compound, symmetry, theory, remark, result
AlCo3Pt2, P2/m, DFT-r2SCAN, doubtful: the cell isn't fully relaxed; without LO-TO splitting, highest phonon wavenumber at q = 0 (without LO–TO splitting) 360 cm^-1
Ti3Se, R-3c, DFT-r2SCAN, -, density of electronic states g(E) within roughly 0.2 eV on either side of the Fermi level 1.221 states/eV per atom
SrHOI, P63mc, DFT-r2SCAN, -, min. optical phonon freq. at Γ (imag. as negative) 29.63 cm^-1; mean high-frequency relative permittivity 3.254; isotropically averaged refractive index n(λ → ∞) 1.804; birefringence (n_e − n_o) -0.005
Na2CdOTe, P4/mmm, DFT-PBEsol, -, bulk modulus K 52 GPa